[PW91] Mo (Im-3m), (001) surface, 4.7 Å film (remark: doubtful: it includes the strain energy of another functional's geometry): γ_surf = 3.41 J/m2 [observed: Mo (bcc, Im-3m): mean surface energy = 2.2 J/m²]
[AM05] Ta2AsP (P-6m2), (11-20) surface, 10.0 Å film (remark: doubtful: it includes the strain energy of another functional's geometry): γ_surf = 2.62 J/m2
[DFT-PBEsol] chalcopyrite silver aluminum telluride(110) surface, film thickness 13.2 Å (remark: doubtful: it includes the strain energy of another functional's geometry): γ_surf = 0.32 J/m2
[vdW-DF-cx] Si3Ge2C3(110) surface (Fmm2, orthorhombic), film thickness 9.5 Å (remark: doubtful: it includes the strain energy of another functional's geometry): γ_surf = 1.89 J/m2